| crystal | symmetry | case | method | remark | result |
|---|---|---|---|---|---|
| ZB indium phosphide | - | P vacancy defect adjacent to Sn incorporated on the In sublattice, lowest-energy configuration for each charge state | DD-r²SCAN | - | minimum principal component of the elastic dipole tensor for q = 0 (positive = expansive) -13.5 eV; intermediate eigenvalue of the elastic dipole tensor in charge state 0 (positive for lattice expansion) -6.3 eV; P<sub>1</sub> in the 0 charge state (elastic dipole principal values ordered P<sub>1</sub> ≥ P<sub>2</sub> ≥ P<sub>3</sub>, positive for dilatation of the crystal) 1.5 eV |
| CaF2 | Fm-3m | interstitial vanadium (V, which isn't a vacancy), in the lowest form on its migration path | PBEsol | depends on the cell's size; the supercell may bias an open shell's anisotropy; not checked against measurements | P<sub>min</sub> (q = +2, E<sub>F</sub> at VBM), lowest principal value of the elastic dipole tensor P<sub>ij</sub> (P > 0 for expansion) 8.9 eV; intermediate principal value of the elastic dipole tensor (positive = expansive) for charge state +2, Fermi level at the VBM 8.9 eV; P<sub>max</sub>(q = +2, E<sub>F</sub> = E<sub>VBM</sub>), largest eigenvalue of the elastic dipole tensor (positive = expansion) 16.4 eV |
| monoclinic ZrO2 | P21/c | La on Zr's site next to a vacancy of O, in its lowest form at each charge | DD-r²SCAN | the supercell may bias an open shell's anisotropy; not checked against measurements | minimum principal component of the elastic dipole tensor for q = 0 (positive = expansive) 3.5 eV; intermediate eigenvalue of the elastic dipole tensor in charge state 0 (positive for lattice expansion) 12.3 eV; P<sub>1</sub> in the 0 charge state (elastic dipole principal values ordered P<sub>1</sub> ≥ P<sub>2</sub> ≥ P<sub>3</sub>, positive for dilatation of the crystal) 16.5 eV |
| monoclinic gallium oxide | - | Si incorporated on the Ga sublattice adjacent to Fe incorporated on the Ga sublattice, lowest-energy configuration for each charge state | HSE06 | the supercell may bias an open shell's anisotropy; not checked against measurements | minimum principal component of the elastic dipole tensor for q = 0 (positive = expansive) -2.3 eV; intermediate eigenvalue of the elastic dipole tensor in charge state 0 (positive for lattice expansion) 0.5 eV; P<sub>1</sub> in the 0 charge state (elastic dipole principal values ordered P<sub>1</sub> ≥ P<sub>2</sub> ≥ P<sub>3</sub>, positive for dilatation of the crystal) 2.3 eV |
| 4H-silicon carbide | - | C vacancy defect adjacent to Mg incorporated on the Si sublattice, lowest-energy configuration for each charge state | r²SCAN | not checked against measurements | P<sub>min</sub> (q = -1, E<sub>F</sub> at VBM), lowest principal value of the elastic dipole tensor P<sub>ij</sub> (P > 0 for expansion) -0.8 eV; intermediate principal value of the elastic dipole tensor (positive = expansive) for charge state -1, Fermi level at the VBM 2.7 eV; P<sub>max</sub>(q = -1, E<sub>F</sub> = E<sub>VBM</sub>), largest eigenvalue of the elastic dipole tensor (positive = expansion) 17.1 eV |
| 2H-aluminum nitride | - | N interstitial adjacent to Hf incorporated on the Al sublattice, lowest-energy configuration for each charge state | DD-r²SCAN | not checked against measurements | minimum principal component of the elastic dipole tensor for q = 0 (positive = expansive) 12.5 eV; intermediate eigenvalue of the elastic dipole tensor in charge state 0 (positive for lattice expansion) 29.3 eV; P<sub>1</sub> in the 0 charge state (elastic dipole principal values ordered P<sub>1</sub> ≥ P<sub>2</sub> ≥ P<sub>3</sub>, positive for dilatation of the crystal) 30.2 eV |
| alpha-quartz silica | - | interstitial Na adjacent to Ga incorporated on the Si sublattice, lowest-energy configuration for each charge state | HSE06 | the supercell may bias an open shell's anisotropy; not checked against measurements | P<sub>min</sub> (q = +1, E<sub>F</sub> at VBM), lowest principal value of the elastic dipole tensor P<sub>ij</sub> (P > 0 for expansion) -2.2 eV; intermediate principal value of the elastic dipole tensor (positive = expansive) for charge state +1, Fermi level at the VBM 4.2 eV; P<sub>max</sub>(q = +1, E<sub>F</sub> = E<sub>VBM</sub>), largest eigenvalue of the elastic dipole tensor (positive = expansion) 10.3 eV |
| bixbyite indium oxide | - | O interstitial adjacent to Ga incorporated on the In sublattice, lowest-energy configuration for each charge state | DD-r²SCAN | not checked against measurements | minimum principal component of the elastic dipole tensor for q = 0 (positive = expansive) -4.0 eV; intermediate eigenvalue of the elastic dipole tensor in charge state 0 (positive for lattice expansion) -0.9 eV; P<sub>1</sub> in the 0 charge state (elastic dipole principal values ordered P<sub>1</sub> ≥ P<sub>2</sub> ≥ P<sub>3</sub>, positive for dilatation of the crystal) 3.0 eV |
| o-hafnium oxide | #29 | O vacancy defect adjacent to Sc incorporated on the Hf sublattice, lowest-energy configuration for each charge state | HSE06 | the supercell may bias an open shell's anisotropy; not checked against measurements | minimum principal component of the elastic dipole tensor for q = 0 (positive = expansive) -3.8 eV; intermediate eigenvalue of the elastic dipole tensor in charge state 0 (positive for lattice expansion) -0.7 eV; P<sub>1</sub> in the 0 charge state (elastic dipole principal values ordered P<sub>1</sub> ≥ P<sub>2</sub> ≥ P<sub>3</sub>, positive for dilatation of the crystal) 1.5 eV |
| wurtzite BeO | P63mc | interstitial Au, in the lowest form on its migration path | r²SCAN | a rival form or path lies close; not checked against measurements | P<sub>min</sub> (q = +1, E<sub>F</sub> at VBM), lowest principal value of the elastic dipole tensor P<sub>ij</sub> (P > 0 for expansion) 28.0 eV; intermediate principal value of the elastic dipole tensor (positive = expansive) for charge state +1, Fermi level at the VBM 36.4 eV; P<sub>max</sub>(q = +1, E<sub>F</sub> = E<sub>VBM</sub>), largest eigenvalue of the elastic dipole tensor (positive = expansion) 43.4 eV |
| sapphire (alumina) | - | Si incorporated on the Al sublattice adjacent to Ca incorporated on the Al sublattice, lowest-energy configuration for each charge state | r²SCAN | the supercell may bias an open shell's anisotropy; not checked against measurements | P<sub>min</sub> (q = +1, E<sub>F</sub> at VBM), lowest principal value of the elastic dipole tensor P<sub>ij</sub> (P > 0 for expansion) 11.4 eV; intermediate principal value of the elastic dipole tensor (positive = expansive) for charge state +1, Fermi level at the VBM 14.8 eV; P<sub>max</sub>(q = +1, E<sub>F</sub> = E<sub>VBM</sub>), largest eigenvalue of the elastic dipole tensor (positive = expansion) 17.9 eV |
| A-type lanthanum oxide | - | interstitial Co, in the lowest-lying minimum on its diffusion path | HSE06 | the supercell may bias an open shell's anisotropy; not checked against measurements | P<sub>min</sub> (q = +1, E<sub>F</sub> at VBM), lowest principal value of the elastic dipole tensor P<sub>ij</sub> (P > 0 for expansion) 0.0 eV; intermediate principal value of the elastic dipole tensor (positive = expansive) for charge state +1, Fermi level at the VBM 0.0 eV; P<sub>max</sub>(q = +1, E<sub>F</sub> = E<sub>VBM</sub>), largest eigenvalue of the elastic dipole tensor (positive = expansion) 7.8 eV |
| hafnium silicate (HfSiO<sub>4</sub>) | #141 | P incorporated on the Si sublattice adjacent to La incorporated on the Hf sublattice, lowest-energy configuration for each charge state | DD-r²SCAN | not checked against measurements | P<sub>min</sub> (q = -2, E<sub>F</sub> at VBM), lowest principal value of the elastic dipole tensor P<sub>ij</sub> (P > 0 for expansion) 30.8 eV; intermediate principal value of the elastic dipole tensor (positive = expansive) for charge state -2, Fermi level at the VBM 34.8 eV; P<sub>max</sub>(q = -2, E<sub>F</sub> = E<sub>VBM</sub>), largest eigenvalue of the elastic dipole tensor (positive = expansion) 43.4 eV |
| rutile tin dioxide | #136 | Au incorporated on the Sn sublattice, lowest-energy configuration for each charge state | HSE06 | the supercell may bias an open shell's anisotropy; not checked against measurements | minimum principal component of the elastic dipole tensor for q = 0 (positive = expansive) -4.2 eV; intermediate eigenvalue of the elastic dipole tensor in charge state 0 (positive for lattice expansion) -1.4 eV; P<sub>1</sub> in the 0 charge state (elastic dipole principal values ordered P<sub>1</sub> ≥ P<sub>2</sub> ≥ P<sub>3</sub>, positive for dilatation of the crystal) 6.1 eV |
| diamond-cubic germanium | #227 | interstitial H adjacent to a substitutional Si dopant, lowest-energy configuration for each charge state | HSE06 | - | P<sub>min</sub> (q = +1, E<sub>F</sub> at VBM), lowest principal value of the elastic dipole tensor P<sub>ij</sub> (P > 0 for expansion) 2.7 eV; intermediate principal value of the elastic dipole tensor (positive = expansive) for charge state +1, Fermi level at the VBM 2.7 eV; P<sub>max</sub>(q = +1, E<sub>F</sub> = E<sub>VBM</sub>), largest eigenvalue of the elastic dipole tensor (positive = expansion) 7.2 eV |
| sinoite (disilicon dinitride oxide) | - | O vacancy defect adjacent to B incorporated on the Si sublattice, lowest-energy configuration for each charge state | r²SCAN | not checked against measurements | P<sub>min</sub> (q = +1, E<sub>F</sub> at VBM), lowest principal value of the elastic dipole tensor P<sub>ij</sub> (P > 0 for expansion) -6.1 eV; intermediate principal value of the elastic dipole tensor (positive = expansive) for charge state +1, Fermi level at the VBM -3.7 eV; P<sub>max</sub>(q = +1, E<sub>F</sub> = E<sub>VBM</sub>), largest eigenvalue of the elastic dipole tensor (positive = expansion) -0.4 eV |
| rutile GeO2 | P42/mnm | Ga on Ge's site next to a vacancy of O, in its lowest form at each charge | HSE06 | not checked against measurements | P<sub>min</sub> (q = -1, E<sub>F</sub> at VBM), lowest principal value of the elastic dipole tensor P<sub>ij</sub> (P > 0 for expansion) -0.1 eV; intermediate principal value of the elastic dipole tensor (positive = expansive) for charge state -1, Fermi level at the VBM 5.2 eV; P<sub>max</sub>(q = -1, E<sub>F</sub> = E<sub>VBM</sub>), largest eigenvalue of the elastic dipole tensor (positive = expansion) 9.4 eV |
| bixbyite yttrium oxide | - | Hf incorporated on the Y sublattice adjacent to F incorporated on the O sublattice, lowest-energy configuration for each charge state | HSE06 | not checked against measurements | minimum principal component of the elastic dipole tensor for q = 0 (positive = expansive) -4.4 eV; intermediate eigenvalue of the elastic dipole tensor in charge state 0 (positive for lattice expansion) -1.3 eV; P<sub>1</sub> in the 0 charge state (elastic dipole principal values ordered P<sub>1</sub> ≥ P<sub>2</sub> ≥ P<sub>3</sub>, positive for dilatation of the crystal) -0.6 eV |
| fcc silver | - | lattice vacancy adjacent to a substitutional Cr dopant, in the lowest-lying minimum on its diffusion path | PBEsol | a rival form or path lies close; this method missed its lab check | lowest principal elastic dipole moment (positive sign: defect expands the lattice) -4.8 eV; middle principal value of the elastic dipole tensor P<sub>ij</sub> (positive = expands the crystal) -4.7 eV; largest principal value of the elastic dipole tensor (positive for lattice expansion) -4.7 eV |
| cubic scandium oxide | - | interstitial Ge, in the lowest-lying minimum on its diffusion path | r²SCAN | not checked against measurements | P<sub>min</sub> (q = +4, E<sub>F</sub> at VBM), lowest principal value of the elastic dipole tensor P<sub>ij</sub> (P > 0 for expansion) 13.3 eV; intermediate principal value of the elastic dipole tensor (positive = expansive) for charge state +4, Fermi level at the VBM 13.3 eV; P<sub>max</sub>(q = +4, E<sub>F</sub> = E<sub>VBM</sub>), largest eigenvalue of the elastic dipole tensor (positive = expansion) 16.3 eV |
| carbon (C) | #227 | C interstitial adjacent to a substitutional Sn dopant, lowest-energy configuration for each charge state | HSE06 | depends on the cell's size; the spin is unsure | minimum principal component of the elastic dipole tensor for q = 0 (positive = expansive) 57.0 eV; intermediate eigenvalue of the elastic dipole tensor in charge state 0 (positive for lattice expansion) 65.5 eV; P<sub>1</sub> in the 0 charge state (elastic dipole principal values ordered P<sub>1</sub> ≥ P<sub>2</sub> ≥ P<sub>3</sub>, positive for dilatation of the crystal) 111.7 eV |
| magnesium oxide (MgO) | #225 | Ti incorporated on the Mg sublattice adjacent to Li incorporated on the Mg sublattice, lowest-energy configuration for each charge state | HSE06 | not checked against measurements | P<sub>min</sub> (q = +1, E<sub>F</sub> at VBM), lowest principal value of the elastic dipole tensor P<sub>ij</sub> (P > 0 for expansion) -0.9 eV; intermediate principal value of the elastic dipole tensor (positive = expansive) for charge state +1, Fermi level at the VBM -0.1 eV; P<sub>max</sub>(q = +1, E<sub>F</sub> = E<sub>VBM</sub>), largest eigenvalue of the elastic dipole tensor (positive = expansion) 0.5 eV |
| zircon-type ZrSiO<sub>4</sub> | - | Y incorporated on the Zr sublattice adjacent to P incorporated on the Si sublattice, lowest-energy configuration for each charge state | HSE06 | the supercell may bias an open shell's anisotropy; not checked against measurements | P<sub>min</sub> (q = +1, E<sub>F</sub> at VBM), lowest principal value of the elastic dipole tensor P<sub>ij</sub> (P > 0 for expansion) 5.6 eV; intermediate principal value of the elastic dipole tensor (positive = expansive) for charge state +1, Fermi level at the VBM 10.4 eV; P<sub>max</sub>(q = +1, E<sub>F</sub> = E<sub>VBM</sub>), largest eigenvalue of the elastic dipole tensor (positive = expansion) 13.6 eV |
| zinc-blende gallium arsenide | - | As vacancy defect adjacent to Sn incorporated on the Ga sublattice, lowest-energy configuration for each charge state | r²SCAN | - | P<sub>min</sub> (q = +2, E<sub>F</sub> at VBM), lowest principal value of the elastic dipole tensor P<sub>ij</sub> (P > 0 for expansion) 2.2 eV; intermediate principal value of the elastic dipole tensor (positive = expansive) for charge state +2, Fermi level at the VBM 5.8 eV; P<sub>max</sub>(q = +2, E<sub>F</sub> = E<sub>VBM</sub>), largest eigenvalue of the elastic dipole tensor (positive = expansion) 5.8 eV |
| BN | F-43m | interstitial Hf, in the lowest form on its migration path | PBEsol | not checked against measurements | P<sub>min</sub> (q = +2, E<sub>F</sub> at VBM), lowest principal value of the elastic dipole tensor P<sub>ij</sub> (P > 0 for expansion) 47.5 eV; intermediate principal value of the elastic dipole tensor (positive = expansive) for charge state +2, Fermi level at the VBM 59.1 eV; P<sub>max</sub>(q = +2, E<sub>F</sub> = E<sub>VBM</sub>), largest eigenvalue of the elastic dipole tensor (positive = expansion) 84.7 eV |
| Cu2O | Pn-3m | interstitial Ge, in the lowest form on its migration path | r²SCAN | a rival form or path lies close; not checked against measurements | P<sub>min</sub> (q = +2, E<sub>F</sub> at VBM), lowest principal value of the elastic dipole tensor P<sub>ij</sub> (P > 0 for expansion) 11.8 eV; intermediate principal value of the elastic dipole tensor (positive = expansive) for charge state +2, Fermi level at the VBM 13.4 eV; P<sub>max</sub>(q = +2, E<sub>F</sub> = E<sub>VBM</sub>), largest eigenvalue of the elastic dipole tensor (positive = expansion) 15.6 eV |
| rhombohedral lanthanum aluminate | - | interstitial H adjacent to Sr incorporated on the La sublattice, lowest-energy configuration for each charge state | DD-r²SCAN | rough, as the host's stress is far from linear; the pair may not be bound; not checked against measurements | P<sub>min</sub> (q = -2, E<sub>F</sub> at VBM), lowest principal value of the elastic dipole tensor P<sub>ij</sub> (P > 0 for expansion) -1.4 eV; intermediate principal value of the elastic dipole tensor (positive = expansive) for charge state -2, Fermi level at the VBM 13.0 eV; P<sub>max</sub>(q = -2, E<sub>F</sub> = E<sub>VBM</sub>), largest eigenvalue of the elastic dipole tensor (positive = expansion) 15.6 eV |
| zinc-blende aluminum arsenide | - | interstitial C, in the lowest-lying minimum on its diffusion path | HSE06 | a rival form or path lies close; not checked against measurements | P<sub>min</sub> (q = -2, E<sub>F</sub> at VBM), lowest principal value of the elastic dipole tensor P<sub>ij</sub> (P > 0 for expansion) -7.0 eV; intermediate principal value of the elastic dipole tensor (positive = expansive) for charge state -2, Fermi level at the VBM -3.6 eV; P<sub>max</sub>(q = -2, E<sub>F</sub> = E<sub>VBM</sub>), largest eigenvalue of the elastic dipole tensor (positive = expansion) 14.5 eV |
| wurtzite gallium nitride | - | interstitial Li adjacent to Ca incorporated on the Ga sublattice, lowest-energy configuration for each charge state | DD-r²SCAN | not checked against measurements | P<sub>min</sub> (q = +1, E<sub>F</sub> at VBM), lowest principal value of the elastic dipole tensor P<sub>ij</sub> (P > 0 for expansion) 13.0 eV; intermediate principal value of the elastic dipole tensor (positive = expansive) for charge state +1, Fermi level at the VBM 20.1 eV; P<sub>max</sub>(q = +1, E<sub>F</sub> = E<sub>VBM</sub>), largest eigenvalue of the elastic dipole tensor (positive = expansion) 23.6 eV |
| HfZrO4 | Pc | Ta on Hf's site next to Y on Zr's site, an ordered alloy, in its lowest form at each charge | HSE06 | the supercell may bias an open shell's anisotropy; not checked against measurements | P<sub>min</sub> (q = -1, E<sub>F</sub> at VBM), lowest principal value of the elastic dipole tensor P<sub>ij</sub> (P > 0 for expansion) 2.5 eV; intermediate principal value of the elastic dipole tensor (positive = expansive) for charge state -1, Fermi level at the VBM 8.5 eV; P<sub>max</sub>(q = -1, E<sub>F</sub> = E<sub>VBM</sub>), largest eigenvalue of the elastic dipole tensor (positive = expansion) 10.4 eV |
| CaF2-type cobalt disilicide | - | Y incorporated on the Co sublattice | PBEsol | not checked against measurements | lowest principal elastic dipole moment (positive sign: defect expands the lattice) 22.0 eV; middle principal value of the elastic dipole tensor P<sub>ij</sub> (positive = expands the crystal) 27.1 eV; largest principal value of the elastic dipole tensor (positive for lattice expansion) 27.8 eV |
| zinc-blende ZnTe | - | Bi incorporated on the Zn sublattice, lowest-energy configuration for each charge state | r²SCAN | not checked against measurements | P<sub>min</sub> (q = -1, E<sub>F</sub> at VBM), lowest principal value of the elastic dipole tensor P<sub>ij</sub> (P > 0 for expansion) 8.7 eV; intermediate principal value of the elastic dipole tensor (positive = expansive) for charge state -1, Fermi level at the VBM 9.3 eV; P<sub>max</sub>(q = -1, E<sub>F</sub> = E<sub>VBM</sub>), largest eigenvalue of the elastic dipole tensor (positive = expansion) 10.5 eV |